When initially bare Rh(111), after adsorbing 24.1 O per nm² (0.75 nm² cell) is calculated with r2SCAN+rVV10 (remark: a rebuilt layer, which a real surface needn't reach; r2SCAN+rVV10's magnetism here may be an artefact), the average Bader charge, before surface modification, on surface Rh atoms that receive 4 added O is -0.05 e, the mean Bader charge of surface Rh bonded to 4 added O, after modification is 1.03 e, the ⟨d(Rh–Rh)⟩ of the intact back bonds before modification for surface Rh bonded to 4 of the added O atoms is 2.671 Å and the mean Rh–Rh back-bond length after modification, intact back bonds of surface Rh bonded to 4 added O is 2.871 Å.
We ran optB88-vdW//rev-vdW-DF2 on Al(CH2CHCH2)(N(CH3)2) adsorbed on Al-terminated Ni2Al3(10-11) (remark: the same calculation in rev-vdW-DF2 missed its lab check) and found that its E_f (vs. Al(s), CH4(g), NH3(g), H2(g)) is 2.02 eV.
When interphase-boundary diffusion of B along coincidence-matched W(110)/N-terminated TiN(111) (matched at 14:13 surface cells, rotated by 0.8°, TiN strained by 0.8% and -2.2%) is calculated with r²SCAN (remark: this method missed its lab check; an idealized interface), the boron interstitial migration energy in the [-111] direction is 2.90 eV and the boron interstitial migration energy in the [1-12] direction is 2.90 eV.
We ran binary-encounter-Bethe (BEB) theory on G0W0 levels//ωB97X-D3(BJ) on gaseous Co(CO)(NO)(OH2) (name: aqua(carbonyl)(nitrosyl)cobalt) (remark: not checked against measurements; spin-contaminated) and found that its total electron-impact ionization cross section at 50 eV is 12.0 Å², its total electron-impact ionization cross section at 70 eV is 13.3 Å², its total electron-impact ionization cross section at 100 eV is 13.8 Å², its total electron-impact ionization cross section at 200 eV is 12.2 Å², its total electron-impact ionization cross section at 500 eV is 7.98 Å² and its total electron-impact ionization cross section at 1000 eV is 5.08 Å².